DFT (r2SCAN) gives Sr4FeOS4 in P63mc a largest atomic magnetic moment of 2.90 Bohr magnetons, a magnetization of 0.00 T and a FM stabilisation energy against the most favourable competing order of -10 meV per magnetic atom.
r2SCANh predicts that rubidium magnesium fluoride (RbMgF3) in R-3, No. 148 has a calculated direct gap Eg^dir of 8.32 eV and a mass per unit volume of 3.50 g cm⁻³.
r2SCAN+rVV10 gives FeKBr4 in Pnma, No. 62 a net spin moment of 0.00 μ_B/atom.
PBEsol+DMFT at 600 K gives CaMn7O12 in Im-3 a magnetic-ion character at the poorer band edge in DMFT, set to 0 if gapless or if a wide band determines the gap of 0.0 % and an average long-lived magnetic moment of the Mn atoms from DMFT of 3.7 Bohr magnetons.
DFT (r2SCAN) predicts that ZnCu2Mg2Si in Cmcm, No. 63 has a calculated bandgap of 0.00 eV.
r2SCAN+rVV10 predicts that Be12CuTi in Fm-3c, No. 226 has a mass per unit volume of 2.88 g cm⁻³, a decomposition energy (negative if stable) of 104 meV atom⁻¹, an atomisation energy per atom of 4.05 eV per atom and an electronic DOS g(EF) of 0.28 per eV per atom.
DFT-PBE gives Zn2Ca in I4_1/amd, No. 141 a volume per atom of 22.8 Å3/atom.
r2SCAN+U predicts that ScMoBr6 in Pmma has a net spin moment of 0.00 μ_B/atom.
DFT (r2SCAN) predicts that PbRhMg2 in Fm-3m, No. 225 has a volume per atom of 18.8 Å3/atom.
DFT (r2SCAN) predicts that TiCs2SiO5 in C2, No. 5 has a calculated bandgap of 4.12 eV.
DFT (r2SCAN) gives Tl4SmLi3 in Pmma, No. 51 a formation energy of -0.31 eV per atom.
rev-vdW-DF2 predicts that GeNCl in Pmn2_1, No. 31 has a formation energy of -0.44 eV per atom.
DFT (r2SCAN) gives RhLuGe2 in Immm, No. 71 a calculated bandgap of 0.00 eV.
DFT (r2SCAN) predicts that Sr4BaLi12 in P-6m2, No. 187 has a largest atomic magnetic moment of 0.12 Bohr magnetons, a magnetization of 0.02 T, a Fermi-level spin polarization magnitude of 0.0 % and a FM stabilisation energy against the most favourable competing order of 11.2 meV per magnetic atom.
DFT (r2SCAN) gives CuAg2AsS4 in Pmn2_1, No. 31 an O2 mass uptake (step 1) of 1.3 %.
DFT (r2SCAN) gives Ni12Fe5La2 in P6_3/mmc, No. 194 a mass per unit volume of 8.32 g cm⁻³, a decomposition energy (negative if stable) of 48 meV atom⁻¹, an atomisation energy per atom of 4.71 eV per atom and an electronic DOS g(EF) of 0.72 per eV per atom.
r2SCAN+U gives CeRb2Br5 in Pnma, No. 62 a mass per unit volume of 4.18 g cm⁻³ and a decomposition energy (negative if stable) of -35 meV atom⁻¹.
r2SCAN+U gives CoMnF6 in P312 a formation energy of -2.47 eV per atom.
DFT (r2SCAN) predicts that Bi5MgPr3 in P6_3/mcm, No. 193 has a formation energy of -0.78 eV per atom.
DFT-PBE predicts that Ga5Nb in I4/mmm, No. 139 has a mass per unit volume of 7.10 g cm⁻³, an atomisation energy per atom of 3.53 eV per atom and an electronic DOS g(EF) of 0.26 per eV per atom.
r2SCAN+rVV10 predicts that BaAg2C3S2 in R-3m has a volume per atom of 18.2 Å3/atom.
r2SCAN+U gives NiKCs2F6 in I4/mmm, No. 139 a mass per unit volume of 4.46 g cm⁻³.
r2SCAN+rVV10 predicts that Cu2GeSe2S in Imm2, No. 44 has a calculated bandgap of 0.00 eV.
r2SCAN+rVV10 gives RbLiSb2O6 in P63/mcm a compression modulus of 60 GPa.